formula	space group	case	method	remark	result
Al4 Co5	I4/mmm, tetragonal	-	r2SCAN	-	reflectance at 589 nm 57.25 %; refractive index at 589 nm 2.781; extinction coefficient at 589 nm 3.424; refractive index at 193 nm 1.361; extinction coefficient at 193 nm 2.561
Au2 Ni1 Sn1	R3m, rhombohedral	-	HSE12+SOC	-	calculated band gap 0.00 eV
Mg4 Pt2 Sr1 Y1	Amm2, orthorhombic	-1% [100] uniaxial strain	PBEsol	-	density of states within about 0.2 eV of the Fermi level 0.583 states/eV per atom; energy relative to the unstrained cell 0.413 meV/atom; uniaxial stress, positive in tension -0.598 GPa
CSe$_2$ (carbon diselenide)	P4$_2$/mnm, tetragonal	-	rVV10	without LO-TO splitting	top optical phonon 1228 cm⁻¹
C1 N3 Nb2 Ta2	Cm, monoclinic	-3% [100] uniaxial strain	HSEsol	-	calculated band gap 0.00 eV
C3 La2 V2	C2/m, monoclinic	with the lattice vectors of La$_2$Cr$_2$C$_3$	WC	-	density of states within about 0.2 eV of the Fermi level 0.560 states/eV per atom
Na3 Te4 V1	R3m, rhombohedral	-	HSE06	-	mean electron mass 0.69 electron masses
Al1 Mo1 Nb2	Fm$\bar{3}$m, cubic	-	PBEsol	-	lowest optical phonon at the zone centre (negative if imaginary) 123.9 cm⁻¹
Be3 Ge4 Mg1 P8	C2, monoclinic	biaxial ε$_∥$ = -2.25%, (001) plane	PBEsol	-	mean electron mass 0.36 electron masses
Mg1 Ru2 Ta1	P4/mmm, tetragonal	-	r2SCAN	-	density of states within about 0.2 eV of the Fermi level 0.525 states/eV per atom; mean Fermi velocity 4.876 10⁵ m/s
In2Al2NSb3	Pmm2	-	PET-OMat-S (machine-learned potential)	-	lowest optical phonon at the zone centre (negative if imaginary) 40.88 cm⁻¹
As3 Ga1 In5 Sb3	Pmm2, orthorhombic	under uniaxial strain of +3.6% in the [100] direction, other dimensions fixed	PET-OMat-S (machine-learned potential)	-	energy relative to the unstrained cell 9.410 meV/atom; uniaxial stress, positive in tension 2.550 GPa